Computed values

Task: estimate the r2SCAN+U result for the nickel gold zirconium oxide NiAu2ZrO4 (space group C2/m).
Answer: largest atom-resolved magnetic moment 1.69 μB, saturation magnetisation μ_0M_s 0.00 T and energy of the lowest non-ferromagnetic order relative to the ferromagnetic state -3 meV per magnetic atom